formula; system; method; remark; result
hydrogenated amorphous silicon carbonitride (SiCN:H) with 39% H (modelled as Si36N22C28H54); reaction Si-N + HBr → Si-Br + H-N of one molecule with one Si-N bond, at one 1.77 Å bond picked as typical, with the attacked Si bonded to 3 N and 1 C, and the leaving N to 3 Si at angles of 118° and 122° to the bond, in the product; r²SCAN+rVV10; the glass is a bond-switching model; "Bader charge of the attacked Si 2.91 e; Bader charge of the leaving N -2.03 e; Bader charge of the molecule's Br -0.72 e; Bader charge of the transferred H 0.47 e"
methylated silica glass (SiCOH) with three Si atoms for every two methyl groups (simulation cell Si27C18O45H54); reaction Si-CH3 + H2S → Si-SH + CH4 of one molecule with one Si-CH3 bond, at one 1.85 Å bond picked as typical, with the attacked Si bonded to 3 O and 1 C, and the leaving C to 3 H and 1 Si at angles of 108°, 112° and 113° to the bond, with the molecule beside it, before it reacts; r²SCAN+rVV10; the glass is a bond-switching model; "Bader charge of the attacked Si 3.15 e; Bader charge of the leaving C -0.78 e; Bader charge of the molecule's S 0.04 e; Bader charge of the transferred H -0.04 e"